Hg2Zn3Se3Te2 (Cm) by Stillinger-Weber (force field) → Hill shear modulus 24.10 GPa, modulus of elasticity (Hill average) 63.97 GPa, Hill-averaged Poisson ratio 0.327, polycrystalline longitudinal sound velocity 3.736 km s⁻¹, transverse wave speed c_T in a polycrystalline solid 1.895 km s⁻¹, θ_D from elastic constants 210.9 K
Li3TaNb2Co3Al3 (P1, no. 1) by GGA-PBEsol → Hill shear modulus 81.15 GPa, modulus of elasticity (Hill average) 202.0 GPa, highest Γ-point phonon frequency of the simulation cell 531.1 cm-1, energy relative to the Imm2 ordering with 100% unlike pairs 160.7 meV atom⁻¹, Hill-averaged Poisson ratio 0.245, polycrystalline longitudinal sound velocity 5.979 km s⁻¹
Co2PtCu (Pmmm, no. 47) by EAM (force field) → Hill shear modulus 53.03 GPa, modulus of elasticity (Hill average) 144.6 GPa, Hill-averaged Poisson ratio 0.363, polycrystalline longitudinal sound velocity 4.338 km s⁻¹, transverse wave speed c_T in a polycrystalline solid 2.011 km s⁻¹, θ_D from elastic constants 295.2 K
Ca2AlNbO6 (Fm-3m, no. 225) by SevenNet-l3i5 (machine-learned potential) → Hill shear modulus 91.56 GPa, modulus of elasticity (Hill average) 234.1 GPa, C11 297.1 GPa, C12 115.4 GPa, C44 92.04 GPa, Hill-averaged Poisson ratio 0.278
Al2SiSe (R-3m) by MACE-MPA-0 (machine-learned potential) → Hill shear modulus 32.82 GPa, modulus of elasticity (Hill average) 86.28 GPa, C11 111.5 GPa, C12 53.88 GPa, C13 61.35 GPa, C33 123.6 GPa
Mn2Ir (C2/m, no. 12) by PET-OMat-S (machine-learned potential) → Hill shear modulus 158.1 GPa, modulus of elasticity (Hill average) 394.4 GPa, Hill-averaged Poisson ratio 0.247, polycrystalline longitudinal sound velocity 5.800 km s⁻¹, transverse wave speed c_T in a polycrystalline solid 3.361 km s⁻¹, θ_D from elastic constants 485.8 K
ScTe4 (P4/mcc, no. 124) by MACE-MPA-0 (machine-learned potential) → Hill shear modulus 13.84 GPa, modulus of elasticity (Hill average) 32.66 GPa, C11 44.91 GPa, C12 16.99 GPa, C13 -1.75 GPa, C33 40.02 GPa
FeCoNi5 (R3m, no. 160) by PET-OMat-S (machine-learned potential) → Hill shear modulus 91.49 GPa, modulus of elasticity (Hill average) 233.6 GPa, C11 322.8 GPa, C12 120.4 GPa, C13 81.43 GPa, C33 356.2 GPa